Calculated properties

According to PW91, GaAlNAs (P3m1, trigonal) (on the lattice of GaAlNP) (remark: doubtful) has a N(E) within ~0.2 eV of EF of 0.124 states/eV per atom.

According to LDA, Si3NbC4 (Cmmm, orthorhombic) has a N(E) within ~0.2 eV of EF of 0.220 states/eV per atom.

According to GGA-PBE, ZrHfSe4 (P4/mmm, tetragonal) (remark: doubtful) has a N(E) within ~0.2 eV of EF of 0.324 states/eV per atom.

At the vdW-DF-cx level, Pd6Si2Ge (P-6, hexagonal) shows a N(E) within ~0.2 eV of EF of 0.210 states/eV per atom.

According to GGA-PBEsol, NiCu3 (Cmmm, orthorhombic) (-1.2% biaxial strain in the (100) plane) has a N(E) within ~0.2 eV of EF of 0.499 states/eV per atom, a Fermi-surface average of vF of 4.971 10⁵ m/s, an E(ε) − E(0) of 3.138 meV per atom and a half-trace of the in-plane stress tensor (compression negative) of -3.615 GPa.

At the GGA-PBE level, Ni2Cu3 (I4/mmm, tetragonal) (remark: doubtful) shows a N(E) within ~0.2 eV of EF of 0.817 states/eV per atom.

At the GGA-PBE level, Fe4CdB4Pb (Cmmm, orthorhombic) (at 8 GPa) shows a N(E) within ~0.2 eV of EF of 0.526 states/eV per atom, a spin polarization near the Fermi level of 3.86 % and a maximum local spin moment of 1.107 Bohr magnetons.

According to r²SCAN, Sc3TiN4 (Pm-3m, cubic) (+1.5% biaxial strain in the (110) plane) has a N(E) within ~0.2 eV of EF of 0.168 states/eV per atom.

According to GGA-PBE, IrMn (P4/mmm, tetragonal) (+3% uniaxial strain along [110]) has a N(E) within ~0.2 eV of EF of 0.933 states/eV per atom, a Fermi-surface average of vF of 5.090 10⁵ m/s and a spin polarization near the Fermi level of 17.54 %.

At the PW91 level, LaPt5 (P6/mmm, hexagonal) (+3% biaxial strain in the (0001) plane, other dimensions held) (remark: doubtful) shows a N(E) within ~0.2 eV of EF of 0.676 states/eV per atom.

According to optB88-vdW, Sn3Ge2C (P3m1, trigonal) has a N(E) within ~0.2 eV of EF of 0.299 states/eV per atom.

At the revTPSS level, Hf2Ti2TaN5 (Imm2, orthorhombic) shows a N(E) within ~0.2 eV of EF of 0.408 states/eV per atom.